With rev-vdW-DF2, we obtain for the band of the symmetric Si-C stretch of CH3 bonded to Si (mixed with the motion of the slab's own bonds; symmetric Si-O stretch of O bonded to two Si; one mode per cell) at the reacting site after the step O-H* + SiMe3(OEt) → O-SiMe2(OEt)* + CH4 on (101) surface of α-cristobalite SiO2 with 4.9 Q³ silanols/nm² (1.6 nm² supercell) (remark: not checked against measurements; the product may have lower forms; less sure, as it couples to atoms that were held) an IR band intensity per simulation cell (electric field along the surface normal) of 5.4 km/mol.